DFT results

PBEsol + Boltzmann transport with a constant mean free path run on MoSi2-type Ti₂Zn, cell and coordinates from the r²SCAN meta-GGA (remark: the same calculation in r2SCAN missed its lab check) finished: ordinary Hall effect (OHE) coefficient in a weak a-axis magnetic field at 295 K (negative for electrons) = -0.793 ×10⁻¹⁰ m³/C, initial slope dρ_H/dB of the ordinary Hall resistivity at 295 K for B ∥ c (negative if electron-like) = -1.32 ×10⁻¹⁰ m³/C, ordinary Hall coefficient R0 in the weak-field limit at 295 K, averaged over directions (negative for electron-like carriers) = -0.970 ×10⁻¹⁰ m³/C
r²SCAN with HSE06 band edges run on sellaite (MgF₂), Cu interstitial (Cuᵢ) (remark: a lower state may be missing) finished: lowest value of q among the stable charge states = -1 e